First-principles data

With r2SCAN+rVV10, we obtain for CaHCl(001) [P4/nmm] covered by Ba2SnO4(001) [I4/mmm] a work of separation of 0.25 J/m², a shortest distance across of 3.28 Å and an interface dipole of 0.04 eV. With r2SCAN+rVV10, we obtain for Ga3PO7(11-20) [R3m] covered by Ca2Sn(101) [Pnma] a shortest distance across of 2.19 Å. Calculations on PdH on β-Ga2O3(-201) with DFT-r2SCAN yield an interface energy of 0.29 J/m². With dielectric-dependent PBE0, we obtain for the Si/a-Ga0.7La0.3O1.5 interface (remark: a learned potential made the glass; this method failed its lab check) a theoretical insulator gap of 5.065 eV. With DFT-HSE06, we obtain for palladium replacing nickel at the NiSi0.5Ge0.5(010)-on-Si0.5Ge0.5(001) interface (1.62×10¹⁴ atoms/cm²) (remark: an idealized interface; the same calculation in r2SCAN failed its lab check) an electron barrier of 0.72 eV and a hole barrier of 0.20 eV. Calculations on BaB2Se6(001) [Cmce] covered by Ir3Si4(100) [Pnma] with r2SCAN+rVV10 yield a shortest distance across of 2.27 Å and an interface dipole of 0.27 eV. Calculations on CaF2(111) [Fm-3m] covered by Ni2Si(100) [Pnma] with r2SCAN+rVV10 (remark: this method failed a lab check: work of separation) yield a work of separation of 1.06 J/m². Calculations on corundum-type Al2O3(11−20) with an In(101) overlayer with r2SCAN+rVV10 yield a spacing of 2.36 Å. Calculations on P63/mmc Tc(0001) on I4/mmm WSi2(001) with r2SCAN+rVV10 yield a work of separation of 4.73 J/m², a shortest distance across of 2.34 Å and a contact potential of 0.23 eV. Calculations on MoSi2 on top of Si(110), with Ca segregation with r2SCAN with HSE06 band edges (remark: this method failed its lab check) yield an electron barrier of 0.37 eV and a hole barrier of 0.75 eV. Calculations on BePd on top of 6H-SiC(000-1) with DFT-r2SCAN yield an interface energy of 1.61 J/m². With r2SCAN with HSE06 band edges, we obtain for Ni2Ga3 on ZnO(0001) (remark: this method failed its lab check) an electron barrier of -0.33 eV and a hole barrier of 2.83 eV. Calculations on Pd2Si on BP(001) with DFT-r2SCAN yield an interface energy of 1.06 J/m². With r2SCAN+rVV10, we obtain for I4/mcm Ta2Si(112) on Cmcm CsCuO(110) (remark: this method failed a lab check: work of separation) a work of separation of 0.74 J/m². With r2SCAN with HSE06 band edges, we obtain for Ir2Si on top of Si(001), with Al segregation (remark: this method failed its lab check) an electron barrier of 0.70 eV and a hole barrier of 0.42 eV. With r2SCAN+rVV10, we obtain for LiCl(110) with a CoAl(110) overlayer a spacing of 2.45 Å.